Formula	Symmetry	Case	Method	Result
imiterite (Ag2HgS2)	-	(010) facet, 11.8 Å film	GGA-PBEsol	surface formation energy 0.48 J m⁻²
HfZrTa2Se8	C2/m	sheet, 1 layer	rVV10	E_vac − EF 5.03 eV